Calculated properties

| Formula | System | Method | Remark | Ru 3d5/2 BE shift from the substrate signal [eV] |
|---|---|---|---|---|
| clean RuAl(110) | surface Ru atom (bonded to H, 6 Al and 4 Ru; 0.1 Å above the adsorbate-free surface's top heavy atom) beside intact adsorbed SiH3(NEt2), θ = 1.00 nm⁻² | PBEsol ΔSCF on r2SCAN+rVV10 geometries | its lab check passed, but had no case like this; at best metastable, as a reacted form is lower | -0.02 |